According to HSE06, Al replacing La in hexagonal lanthanum oxide [P-3m1] (charge +1, spin 1/2, about Cs symmetry, nucleus: La with 7 O at 2.34 to 2.80 Å, 2.8 Å from the atom with the most spin, mean of 2 alike) (remark: the isotropic part lacks core polarization) has a smallest-magnitude principal value of the HFC tensor A(¹³⁹La) of -9.07 MHz, an intermediate-magnitude principal value of the HFC tensor A(¹³⁹La) of -10.2 MHz and a ¹³⁹La A-tensor principal component (largest in magnitude) of -12.7 MHz.